Formula	System	Theory	Remark	Bond distance R(Al–H) [Å]	Minimum Al–Al bond length [Å]	Length of the longest aluminum–aluminum bond [Å]
clean Al(111)	surface Al atom (bonded to H and 9 Al; 0.2 Å above the adsorbate-free surface's top heavy atom) beside the adsorbed product of the step NH3 → NH2* + H* (NH3 dissociates at a bond to H), θ = 0.91 nm⁻²	r2SCAN+rVV10	the product may have lower forms	1.63	2.75	3.01